Computed values

r²SCAN predicts that an In atom (neighbours O at 2.06, 2.13, 2.13, 2.17 and 2.21 Å; nearest metal Zn at 2.91 Å; 6.48 Å from the defect) at an O vacancy holding one H (charge 0; as H on metal; the missing O was bonded to 1 In, 1 Ga and 1 Zn; nearest metals Zn at 1.9 Å, In at 2.3 Å, Ga at 3.2 Å, In at 3.7 Å and In at 3.8 Å) in low-density a-InGaZnO4 (ρ = 5.24 g/cm³) (remark: not checked against measurements; a learned potential made the glass; it may ionize in a larger cell; this method's Ga and In couplings were 30 to 70% too small in two measured radicals; the isotropic part lacks core polarization; this form is never the stable one in HSE06) has an A_iso(¹¹⁵In) of 457 MHz, a ¹¹⁵In HFCC (smallest-magnitude principal component) of 457 MHz, a principal value of A(¹¹⁵In) with the second-largest magnitude of 457 MHz and a principal value of A(¹¹⁵In) with the largest magnitude of 459 MHz.